When Be4CdTe5 (space group P3m1) is calculated with HSE, the calculated smallest direct gap is 1.998 eV and the hole mass (harmonic mean over directions) is 0.432 m_e. When LiScNbCoCu2Al3 (space group Pm) is calculated with PET-OMat-S (machine-learned potential), the bulk modulus is 100 GPa. When Mg2Zn3Te2O3 (space group P1) is calculated with DD-r2SCANH, the calculated smallest direct gap is 2.145 eV. When AgCdGaTe3 (space group Cm) (Cm ordering, 57% unlike pairs) is calculated with r²SCAN, the volume is 32.2 Å³/atom. We ran GGA-PBEsol on HfTiTl4Al6 (space group I-42m) and found that its lowest optical phonon at the zone centre (negative if imaginary) is 44.20 cm⁻¹. We ran GGA-PBEsol on MnRhCoAl (space group P-42m) and found that its density is 8.240 g/cm³, its mean distance to the nearest neighbour is 2.506 Å, its lattice constant a is 5.818 Å and its lattice constant c is 5.806 Å. When Ta3Cr5 (space group P4/mmm) is calculated with BEEF-vdW, the volume is 14.1 Å³/atom. When ZrNb3Co (space group R3m) is calculated with PET-OMat-S (machine-learned potential), the volume is 17.3 Å³/atom. When MgLaNi2Al2 (space group P-3m1) is calculated with DFT-LDA, the density of states within about 0.2 eV of the Fermi level is 0.669 states/eV per atom. When Zr4S5Se2Te (space group P3m1) is calculated with r2SCAN+D3(BJ), the volume is 24.3 Å³/atom. When SnTe (space group P63/mmc) (initialized in the wurtzite phase) is calculated with r²SCAN, the median energy of the optical transitions is 1.684 eV and the energy relative to the NiAs type structure is 88.86 meV/atom. When Sr2ZrNi3Sb4 (space group P-4m2) is calculated with AM05, the density of states within about 0.2 eV of the Fermi level is 0.481 states/eV per atom. We ran rev-vdW-DF2 on Co2PtAl3 (space group P4/mmm) (remark: without LO-TO splitting) and found that its top optical phonon is 377 cm-1. We ran rev-vdW-DF2 on TaSnSe2 (space group P63/mmc) and found that its density of states within about 0.2 eV of the Fermi level is 0.398 states/eV per atom. When YHI2 (space group P63/mmc) is calculated with rev-vdW-DF2, the volume is 26.2 Å³/atom. We ran rVV10 on C22H24Se4 (space group P-1) (remark: doubtful: the cell isn't fully relaxed) and found that its hole mass (harmonic mean over directions) is 1.966 m_e. When Tl2NiSnTe4 (space group I-42m) is calculated with r²SCAN, the volume is 32.5 Å³/atom. We ran HSE on Sn4BiAs2 (space group P1) and found that its calculated band gap is 0.00 eV. When Ba2MoWO6 (space group Fm-3m) is calculated with HSE (remark: doubtful: it includes the strain energy of another functional's geometry), the energy of formation is -2.49 eV/atom. We ran HSE06+D3 on Xe (space group Fm-3m) and found that its volume is 72.4 Å³/atom. We ran HSE on Cu2CdGeSe2Te2 (space group Fmm2) (-0.8% uniaxial strain along [100]) (remark: doubtful) and found that its calculated band gap is 0.60 eV. When W2Ru4IrPt (space group C2) (Amm2-ordered) is calculated with HISS, the density of states within about 0.4 eV of the Fermi level is 0.267 states/eV per atom. When Ag2CdSiSe2Te2 (space group Fmm2) is calculated with PET-OMAD-S (machine-learned potential), the lowest optical phonon at the zone centre (negative if imaginary) is 26.95 cm⁻¹. When CsCl-type CuZr is calculated with EAM (force field) (remark: doubtful), the energy relative to the Cm structure is -90.05 meV/atom. When Cu3AsS3Se (space group Ama2) is calculated with WC (remark: doubtful: it includes the strain energy of another functional's geometry), the energy of formation is -0.20 eV/atom. When Cu3AsS4 (space group P-43m) is calculated with BEEF-vdW, the density of states within about 0.2 eV of the Fermi level is 0.411 states/eV per atom. We ran GGA-PBEsol on LiAs3O8 (space group C2/m) (+3% isotropic strain within the (001) plane) (remark: doubtful: two programs disagree under PBEsol) and found that its energy relative to the unstrained cell is 13.44 meV/atom. We ran PET-OMat-S (machine-learned potential) on Co7Pt (space group Fm-3m) (+2% biaxial strain in the (001) plane) and found that its energy relative to the unstrained cell is 6.265 meV/atom and its mean in-plane stress, positive in tension is 4.151 GPa. When KBaBi (space group P-62m) is calculated with PET-OMat-S (machine-learned potential), the lowest optical phonon at the zone centre (negative if imaginary) is 36.46 cm⁻¹. We ran r2SCAN+SOC on Ta3Ru3GeSi2 (space group P-62m) (remark: doubtful: it includes the strain energy of another functional's geometry) and found that its energy of formation is -0.57 eV/atom. When Ba2CoNiSb2 (space group P-6m2) is calculated with GGA-PBEsol, the density is 6.523 g/cm³, the mean distance to the nearest neighbour is 2.849 Å, the lattice constant a is 4.358 Å, the lattice constant c is 9.839 Å and the mean distance from the Co site to its 3 nearest neighbours is 2.516 Å. We ran HSE on Pb3Zn3S2Se4 (space group Cm) and found that its energy of formation is -0.62 eV/atom.